Calculated properties

compound; space group; case; theory; result
C4H8N2S2; C2/c; -; rVV10; electron effective mass 0.98 m_0
CsBe4As3; P4/mmm, tetragonal; -; DFT-PBEsol; "c33 76.65 GPa; c44 34.58 GPa; Poisson's ratio νH in the Hill approximation 0.205; polycrystalline P-wave velocity 4.683 km/s; S-wave velocity of the polycrystalline material 2.852 km/s; Debye temperature derived from elastic moduli 355.8 K"
Hf5C4S; R-3m; -; SevenNet-0 (machine-learned potential); minimum optical phonon frequency ω_min at the Γ point (imaginary modes negative) 56.68 cm⁻¹
scandium(III) selenide; Fddd, orthorhombic; [001] axis strained uniaxially by +3%; DFT (LDA); harmonic average of the effective mass of holes over crystal directions 0.323 m_0